With DFT (r2SCAN), we obtain for an O atom (bonded to 2 Ga and 1 Zn; 2.93 Å from the defect) at an O vacancy holding two H (charge +2; as one H on metal and a hydroxyl; the missing O was bonded to 2 Ga and 1 Zn; nearest metals Ga at 1.8 Å, Zn at 2.2 Å, Ga at 2.9 Å, Zn at 3.1 Å and Ga at 3.2 Å) in Ga-Zn-O in the amorphous phase (Ga:Zn at. ratio 1:1) (remark: not checked against measurements; a learned potential made the glass; without the cell's charged background, about 0.2 eV higher per unit of positive charge; with the core hole its sign may differ) a ΔE_B(O 1s, initial state) with respect to the pristine-film O average of -0.10 eV and a ΔE_B(O 1s, initial state) with respect to the same site in the defect-free cell of 0.04 eV. Calculations on an O atom (bonded to 4 Zn; 2.86 Å from the defect) at an O vacancy with one H 2.6 Å away (charge -1; as H on metal; the missing O was bonded to 1 Ga and 2 Zn; the metals nearest to the vacant site are Zn at 1.4 Å, Zn at 1.5 Å, Zn at 1.8 Å, Ga at 2.5 Å and Zn at 2.9 Å) in Ga-Zn-O in the amorphous phase (Ga:Zn at. ratio 1:5) with DFT (r2SCAN) (remark: not checked against measurements; a learned potential made the glass; it may ionize in a larger cell; metals trap two of the electrons, and in HSE06 such forms are almost never as stable as charge +1; without the cell's charged background, about 0.2 eV higher per unit of positive charge; with the core hole its sign may differ) yield a ΔE_B(O 1s, initial state) with respect to the pristine-film O average of 0.02 eV and a ΔE_B(O 1s, initial state) with respect to the same site in the defect-free cell of 0.09 eV.